monoclinic ScAlB<sub>2</sub>O<sub>6</sub> (space group #15)
functional: r²SCAN
theoretical density: 3.90 g/cm³
decomposition energy (negative if stable): 5 meV per atom
cohesive energy: 6.82 eV atom⁻¹

monoclinic Ag<sub>2</sub>TeO<sub>2</sub> (space group #11)
functional: r2SCAN+rVV10
theoretical density: 6.65 g/cm³
decomposition energy (negative if stable): 151 meV per atom
cohesive energy: 3.43 eV atom⁻¹

hexagonal WBe<sub>2</sub>C<sub>2</sub> (space group #194)
functional: r²SCAN
theoretical density: 9.26 g/cm³
decomposition energy (negative if stable): 11 meV per atom
cohesive energy: 6.39 eV atom⁻¹
DOS at E<sub>F</sub>: 0.06 per eV per atom

monoclinic CoTi<sub>2</sub>Te<sub>5</sub> (space group #11)
functional: r2SCAN+rVV10
theoretical density: 6.26 g/cm³
decomposition energy (negative if stable): 49 meV per atom
cohesive energy: 4.03 eV atom⁻¹
DOS at E<sub>F</sub>: 0.25 per eV per atom

monoclinic YScF<sub>6</sub> (space group #11)
functional: r²SCAN
theoretical density: 4.50 g/cm³
decomposition energy (negative if stable): 28 meV per atom
cohesive energy: 6.02 eV atom⁻¹

orthorhombic iron oxybromide (space group #59)
functional: r2SCAN+U+rVV10
theoretical density: 4.66 g/cm³
decomposition energy (negative if stable): 16 meV per atom

SrNbWTe5 (space group P21/m)
functional: r²SCAN
theoretical density: 6.85 g/cm³
decomposition energy (negative if stable): 72 meV per atom
cohesive energy: 4.13 eV atom⁻¹
DOS at E<sub>F</sub>: 0.38 per eV per atom

orthorhombic iron(II) molybdate (space group #65)
functional: r2SCAN+U
theoretical density: 5.50 g/cm³
decomposition energy (negative if stable): 4 meV per atom
lab value: FeMoO4 (β (MnMoO4 type, monoclinic), C2/m): density 4.368 g/cm³ (X-ray density)

monoclinic NbGe<sub>3</sub> (space group #3)
functional: r²SCAN
theoretical density: 7.17 g/cm³
decomposition energy (negative if stable): 114 meV per atom
cohesive energy: 4.65 eV atom⁻¹
DOS at E<sub>F</sub>: 0.35 per eV per atom

monoclinic Zr<sub>2</sub>RuO<sub>6</sub> (space group #14)
functional: r²SCAN
theoretical density: 6.11 g/cm³
decomposition energy (negative if stable): 113 meV per atom
cohesive energy: 6.64 eV atom⁻¹

monoclinic W<sub>3</sub>O<sub>5</sub> (space group #4)
functional: r²SCAN
theoretical density: 11.62 g/cm³
decomposition energy (negative if stable): 141 meV per atom
cohesive energy: 6.59 eV atom⁻¹
DOS at E<sub>F</sub>: 0.30 per eV per atom

monoclinic Cs<sub>2</sub>CdSe<sub>3</sub> (space group #9)
functional: r2SCAN+rVV10
theoretical density: 4.48 g/cm³
decomposition energy (negative if stable): 66 meV per atom
cohesive energy: 2.84 eV atom⁻¹

triclinic Lu<sub>2</sub>HgSiO<sub>6</sub> (space group #2)
functional: r2SCAN+rVV10
theoretical density: 8.65 g/cm³
decomposition energy (negative if stable): -2 meV per atom
cohesive energy: 6.21 eV atom⁻¹

triclinic tellurium monoxide (space group #1)
functional: r2SCAN+rVV10
theoretical density: 5.60 g/cm³
decomposition energy (negative if stable): 30 meV per atom
cohesive energy: 3.49 eV atom⁻¹
lab value: TeO (amorphous): density 5.68 g/cm³

tetragonal Ta<sub>12</sub>O<sub>11</sub> (space group #139)
functional: r²SCAN
theoretical density: 13.22 g/cm³
decomposition energy (negative if stable): 84 meV per atom
cohesive energy: 7.52 eV atom⁻¹
DOS at E<sub>F</sub>: 0.27 per eV per atom

monoclinic BaCu<sub>2</sub>NbN<sub>3</sub> (space group #14), treated as non-magnetic
functional: r²SCAN
theoretical density: 6.19 g/cm³
cohesive energy: 4.97 eV atom⁻¹

monoclinic Ba<sub>3</sub>V<sub>4</sub>Ag<sub>3</sub> (space group #11)
functional: r²SCAN
theoretical density: 5.62 g/cm³
decomposition energy (negative if stable): 233 meV per atom
cohesive energy: 3.27 eV atom⁻¹
DOS at E<sub>F</sub>: 0.78 per eV per atom

monoclinic Ti<sub>3</sub>WO<sub>8</sub> (space group #6)
functional: r2SCAN+U
theoretical density: 5.83 g/cm³
decomposition energy (negative if stable): 27 meV per atom

BaMn3S4 (space group R-3m)
functional: r²SCAN
theoretical density: 4.35 g/cm³
decomposition energy (negative if stable): 201 meV per atom
cohesive energy: 4.21 eV atom⁻¹

orthorhombic Cr<sub>4</sub>CH<sub>2</sub> (space group #55)
functional: r²SCAN
theoretical density: 5.98 g/cm³
decomposition energy (negative if stable): 136 meV per atom
cohesive energy: 3.71 eV atom⁻¹
DOS at E<sub>F</sub>: 0.33 per eV per atom

tetragonal Mn<sub>2</sub>Ir<sub>3</sub>Al<sub>2</sub> (space group #139)
functional: r²SCAN
theoretical density: 12.80 g/cm³
decomposition energy (negative if stable): 13 meV per atom
cohesive energy: 5.77 eV atom⁻¹
DOS at E<sub>F</sub>: 0.18 per eV per atom

triclinic BaAg<sub>2</sub>MnO<sub>6</sub> (space group #2)
functional: r²SCAN
theoretical density: 5.71 g/cm³
decomposition energy (negative if stable): 178 meV per atom
cohesive energy: 4.01 eV atom⁻¹

tetragonal Ru<sub>3</sub>AlSb<sub>4</sub> (space group #118)
functional: r2SCAN+rVV10
theoretical density: 8.99 g/cm³
decomposition energy (negative if stable): 397 meV per atom
cohesive energy: 4.38 eV atom⁻¹
DOS at E<sub>F</sub>: 0.56 per eV per atom

cubic NiSc<sub>3</sub>O<sub>6</sub> (space group #205)
functional: r2SCAN+U
theoretical density: 4.23 g/cm³
decomposition energy (negative if stable): 80 meV per atom